Simulation summary

pristine (0001) facet of α-phase Al<sub>2</sub>O<sub>3</sub>, surface Al atom (bonded to 3 O, and to C of the adsorbate; 0.5 Å above the adsorbate-free surface's top heavy atom) beside reacted ZrCp(NMe2)3 (split into C6H18N3Zr (on Al and O) and C5H5 (on Al)), coverage 0.73 per nm²
functional: r²SCAN ΔSCF on r²SCAN+rVV10 geometries
remark: its lab check passed, but had no case like this; other products may be lower
core-level Al 2p3/2 binding-energy shift (relative to the substrate's own line): -1.25 eV
initial-state part of the Al 2p3/2 shift (relative to the substrate's own line): -1.23 eV
final-state (screening) part of the Al 2p3/2 shift (relative to the substrate's own line): -0.02 eV